Simulation summary

According to r2SCAN+U, orthorhombic Pd3MnLiO5 (space group F222, no. 22) (remark: the magnetic order is undecided) has a magnetic moment of 0.0 μB per atom.
According to r2SCAN+rVV10, hexagonal LaHBr2 (space group P63/mmc, no. 194) has an exfoliation energy per unit area of 12.4 meV/Å^2.
According to PBEsol, rhombohedral TmOF (remark: 4f moments left out) has a magnetic moment of 0.0 μB per atom.
At the r2SCAN+U level, K2GeV3O10 (space group Pna21) shows a volumetric mass density of 3.39 g/cm³ and an E_hull (compound itself excluded from the hull) of 41 meV per atom.
According to r²SCAN, tetragonal MnWB2 (space group I-4m2, no. 119) has a ΔE_f of -0.4 eV/atom.
At the r²SCAN level, Nb3Bi2 (space group R-3m) shows a ΔE_f of 0.0 eV/atom.
According to r2SCAN+rVV10, monoclinic WTeSe (space group Cm, no. 8) has a volumetric mass density of 9.21 g/cm³, an E_hull (compound itself excluded from the hull) of 33 meV per atom and an energy of cohesion of 4.84 eV/atom.
At the r2SCAN+D3 level, Br (space group Pm-3m) shows a theoretical E_g of 0.0 eV.
At the PBE level, orthorhombic CuIrEu (space group Imma, no. 74) shows a magnetic moment of 2.2 μB per atom.
According to PBE, hexagonal ThAs2O7 (space group P63/mmc, no. 194) has a ΔE_f of -2.0 eV/atom.
At the r2SCAN+D4 level, hexagonal Hf2S (dihafnium sulfide) (space group P63/mmc, no. 194) shows a volumetric mass density of 11.17 g/cm³ and a density of states at the Fermi level of 0.37 per eV per atom. In the lab, it shows a density of 11 g/cm³ (x-ray).
According to r2SCAN+U, monoclinic Co2Ba2O5 (space group C2, no. 5) has a ΔE_f of -2.0 eV/atom.